DFT results

YCuPb intermetallic [P63mc], (10-10) facet, 3.9 Å thin film by HSE06 => electron work function 3.92 eV